DFT results

SrIrTeO$_6$ in P$\bar{3}$1c, Ir-193 Moessbauer spectrometry | r²SCAN | quadrupole splitting (Ir): -4.85 mm/s | field gradient Vzz (Ir): -31.0 ×10²¹ V/m² | field gradient's asymmetry (Ir): 0.31
Pd$_{12}$CuAu$_6$ in R$\bar{3}$, Au-197 Moessbauer spectrometry | r²SCAN | quadrupole splitting (Au): -0.12 mm/s | field gradient Vzz (Au): -1.03 ×10²¹ V/m² | field gradient's asymmetry (Au): 0.86
Zr$_4$IrAu in F$\bar{4}$3m, Ir-193 Moessbauer spectrometry | r²SCAN | quadrupole splitting (Ir): 6.04 mm/s | field gradient Vzz (Ir): 39.2 ×10²¹ V/m² | field gradient's asymmetry (Ir): 0.00
PdAu2Te6 in P-31m, 197Au Mössbauer spectrum | r²SCAN+rVV10 | quadrupole splitting (Au): 0.52 mm/s | field gradient Vzz (Au): 4.94 ×10²¹ V/m² | field gradient's asymmetry (Au): 0.00
La$_6$CoRh$_2$Ir in R3, Ir-193 Moessbauer spectrometry | r²SCAN | quadrupole splitting (Ir): -2.05 mm/s | field gradient Vzz (Ir): -13.3 ×10²¹ V/m² | field gradient's asymmetry (Ir): 0.00
PdAuF$_6$ in P2$_1$/c, Au-197 Moessbauer spectrometry | r²SCAN | quadrupole splitting (Au): -3.14 mm/s | field gradient Vzz (Au): -29.5 ×10²¹ V/m² | field gradient's asymmetry (Au): 0.14
CaPd3Au in Imma, 197Au Mössbauer spectrum | r²SCAN | quadrupole splitting (Au): -2.97 mm/s | field gradient Vzz (Au): -27.7 ×10²¹ V/m² | field gradient's asymmetry (Au): 0.24
Sc$_3$TaIr$_4$ in I4/mmm, Ir-193 Moessbauer spectrometry | r²SCAN | quadrupole splitting (Ir): -1.45 mm/s | field gradient Vzz (Ir): -8.48 ×10²¹ V/m² | field gradient's asymmetry (Ir): 0.82
Co2Ni5Ir2 in P-1, 193Ir Mössbauer spectrum | r²SCAN | quadrupole splitting (Ir): 0.27 mm/s | field gradient Vzz (Ir): 1.71 ×10²¹ V/m² | field gradient's asymmetry (Ir): 0.32
Y$_3$Au$_2$Si$_3$ in Cmcm, Au-197 Moessbauer spectrometry | r²SCAN | quadrupole splitting (Au): 1.62 mm/s | field gradient Vzz (Au): 14.9 ×10²¹ V/m² | field gradient's asymmetry (Au): 0.35
Sc$_4$Pt$_2$CuAu in R$\bar{3}$m, Au-197 Moessbauer spectrometry | r²SCAN | quadrupole splitting (Au): -0.16 mm/s | field gradient Vzz (Au): -1.55 ×10²¹ V/m² | field gradient's asymmetry (Au): 0.00
Ta2Nb5Au in I4/mmm, 197Au Mössbauer spectrum | r²SCAN | quadrupole splitting (Au): -0.05 mm/s | field gradient Vzz (Au): -0.43 ×10²¹ V/m² | field gradient's asymmetry (Au): 0.00
LaIrGe in P2$_1$3, Ir-193 Moessbauer spectrometry | r²SCAN | quadrupole splitting (Ir): 4.74 mm/s | field gradient Vzz (Ir): 30.7 ×10²¹ V/m² | field gradient's asymmetry (Ir): 0.00
SrAu$_2$Te$_2$ in I4$_1$/amd, Au-197 Moessbauer spectrometry | r²SCAN+rVV10 | quadrupole splitting (Au): -4.43 mm/s | field gradient Vzz (Au): -41.5 ×10²¹ V/m² | field gradient's asymmetry (Au): 0.19
Mg$_6$AuGa$_2$ in P$\bar{6}$2m, Au-197 Moessbauer spectrometry | r²SCAN | quadrupole splitting (Au): 1.66 mm/s | field gradient Vzz (Au): 15.7 ×10²¹ V/m² | field gradient's asymmetry (Au): 0.00
Mg2Ir3Si in R-3m, 193Ir Mössbauer spectrum | r²SCAN | quadrupole splitting (Ir): -4.61 mm/s | field gradient Vzz (Ir): -29.9 ×10²¹ V/m² | field gradient's asymmetry (Ir): 0.03
Zr2AuAl in I4/mmm, 197Au Mössbauer spectrum | r²SCAN | quadrupole splitting (Au): -0.67 mm/s | field gradient Vzz (Au): -6.35 ×10²¹ V/m² | field gradient's asymmetry (Au): 0.00
TiAuGa in P6$_3$/mmc, Au-197 Moessbauer spectrometry | r²SCAN | quadrupole splitting (Au): 1.84 mm/s | field gradient Vzz (Au): 17.3 ×10²¹ V/m² | field gradient's asymmetry (Au): 0.00
Ti$_6$FeIr in I4/mmm, Ir-193 Moessbauer spectrometry | r²SCAN | quadrupole splitting (Ir): -1.56 mm/s | field gradient Vzz (Ir): -10.1 ×10²¹ V/m² | field gradient's asymmetry (Ir): 0.00
MnIrP in Pnma, Ir-193 Moessbauer spectrometry | r²SCAN | quadrupole splitting (Ir): -1.30 mm/s | field gradient Vzz (Ir): -8.43 ×10²¹ V/m² | field gradient's asymmetry (Ir): 0.14
CaIr$_4$Ga$_6$ in I$\bar{4}$2m, Ir-193 Moessbauer spectrometry | r²SCAN | quadrupole splitting (Ir): 3.83 mm/s | field gradient Vzz (Ir): 24.8 ×10²¹ V/m² | field gradient's asymmetry (Ir): 0.11
CsAuUS$_3$ in Cmcm, Au-197 Moessbauer spectrometry | r²SCAN+rVV10 | quadrupole splitting (Au): -1.91 mm/s | field gradient Vzz (Au): -17.9 ×10²¹ V/m² | field gradient's asymmetry (Au): 0.13
LaMgAu2Ga2 in P-3m1, 197Au Mössbauer spectrum | r²SCAN | quadrupole splitting (Au): 1.55 mm/s | field gradient Vzz (Au): 14.6 ×10²¹ V/m² | field gradient's asymmetry (Au): 0.00
KNa$_3$Au$_2$Bi$_2$ in Pm, Au-197 Moessbauer spectrometry | r²SCAN+rVV10 | quadrupole splitting (Au): -4.08 mm/s | field gradient Vzz (Au): -36.3 ×10²¹ V/m² | field gradient's asymmetry (Au): 0.60
AuIrSe$_4$ in P2/m, Ir-193 Moessbauer spectrometry | r²SCAN | quadrupole splitting (Ir): 1.11 mm/s | field gradient Vzz (Ir): 7.11 ×10²¹ V/m² | field gradient's asymmetry (Ir): 0.28
Na$_4$Au$_2$BiSb in Amm2, Au-197 Moessbauer spectrometry | r²SCAN+rVV10 | quadrupole splitting (Au): -4.23 mm/s | field gradient Vzz (Au): -37.6 ×10²¹ V/m² | field gradient's asymmetry (Au): 0.61
Nb$_7$Au in P4/mmm, Au-197 Moessbauer spectrometry | r²SCAN | quadrupole splitting (Au): 1.90 mm/s | field gradient Vzz (Au): 17.9 ×10²¹ V/m² | field gradient's asymmetry (Au): 0.00
Sc$_6$AuIn$_3$ in P2$_1$/m, Au-197 Moessbauer spectrometry | r²SCAN | quadrupole splitting (Au): -2.11 mm/s | field gradient Vzz (Au): -19.1 ×10²¹ V/m² | field gradient's asymmetry (Au): 0.50
K$_2$TlIrBr$_6$ in R$\bar{3}$, Ir-193 Moessbauer spectrometry | r²SCAN+rVV10 | quadrupole splitting (Ir): -0.22 mm/s | field gradient Vzz (Ir): -1.42 ×10²¹ V/m² | field gradient's asymmetry (Ir): 0.00
Ba$_2$IrPdIn$_4$ in Amm2, Ir-193 Moessbauer spectrometry | r²SCAN | quadrupole splitting (Ir): 3.49 mm/s | field gradient Vzz (Ir): 22.5 ×10²¹ V/m² | field gradient's asymmetry (Ir): 0.18
IrPtP in P2$_1$/c, Ir-193 Moessbauer spectrometry | r²SCAN | quadrupole splitting (Ir): 1.61 mm/s | field gradient Vzz (Ir): 9.23 ×10²¹ V/m² | field gradient's asymmetry (Ir): 0.91
IrGaB in Cmcm, Ir-193 Moessbauer spectrometry | r²SCAN | quadrupole splitting (Ir): -2.54 mm/s | field gradient Vzz (Ir): -16.1 ×10²¹ V/m² | field gradient's asymmetry (Ir): 0.36